DFT results

We ran SevenNet-0 (machine-learned potential) on ScYN2 [P3m1] and found that its formation energy is -1.7 eV per atom. When zirconium titanate [I-4m2] is calculated with r²SCAN+rVV10, the formation energy is -3.6 eV per atom. As measured, ZrTiO4 (Pbcn) has a formation enthalpy of -2024.1 kJ/mol (298 K). We ran DFT-LDA on Al3N2P [P3m1] and found that its formation energy is -1.2 eV per atom. We ran r²SCAN+rVV10 on TaMoN [P4/nmm] and found that its formation energy is -0.9 eV per atom.